| formula | system | functional | remark | weakening of adsorption relative to the clean surface (positive if weaker) [eV] |
|---|---|---|---|---|
| NH2 adsorbed on a Ru(0001) slab already carrying 1.9 Me-amd per nm² | 1.59 nm² cell, Me-amd: N,N'-dimethylacetamidinate | rev-vdW-DF2 | this method missed its lab check on clean surfaces; the clean surface's cell may differ in width | 0.22 |